Calculated properties

r2SCAN molecular dynamics predicts that one impact of a neutral 25 eV He atom on clean W(100) (incident along the normal, on a line that passes 0.46 Å from W at the top and 1.80 Å from W 1.5 Å below the top, slab at 0 K) (remark: not checked against measurements; one trajectory, not a mean) has a polar exit angle θf of scattered He, measured from the normal of 58 ° and an angle between the incident and final velocities of the scattered He of 122 °.